Simulation summary

Within LDA, (Bi, Sc) co-substituted perovskite CaTiO3 (1 Bi on Ca sites and 1 Sc on Ti sites per 8 formula units) (one SQS realization, zero-stress geometry, s.g. P1, a ≤ b ≤ c in pseudocubic notation) (remark: not checked against measurements; the perovskite cell's tilts and polarity may come from its cation order) is found to have an average inter-octahedral bond angle at the shared anions of 152.0 degrees and a maximum deviation of the cell angles from 90° of 1.4 degrees.
(Bi, Sc) co-substituted perovskite CaTiO3 (2 Bi on Ca sites and 2 Sc on Ti sites per 8 formula units) (one SQS realization, zero-stress geometry, s.g. P1, a ≤ b ≤ c in pseudocubic notation) was studied in LDA (remark: not checked against measurements; the perovskite cell's tilts and polarity may come from its cation order), where its average inter-octahedral bond angle at the shared anions equals 151.4 degrees and its maximum deviation of the cell angles from 90° equals 1.3 degrees.
Within LDA, (Na, Nb) co-substituted perovskite CaTiO3 (4 Na on Ca sites and 4 Nb on Ti sites per 8 formula units) (one SQS realization, zero-stress geometry, s.g. P1, a ≤ b ≤ c in pseudocubic notation) (remark: not checked against measurements; the perovskite cell's tilts and polarity may come from its cation order) is found to have an average inter-octahedral bond angle at the shared anions of 153.6 degrees and a maximum deviation of the cell angles from 90° of 1.2 degrees.